{"compound": "KNaMnH6", "space_group": "F-43m, #216", "method": "HSE06", "magnetic moment [μB/atom]": 0.3}
{"compound": "Fe7Co2", "space_group": "P-3m1, #164", "system": "(0001) surface plane, 21.8 Å film", "method": "r2SCAN", "magnetic moment [μB/atom]": 2.5}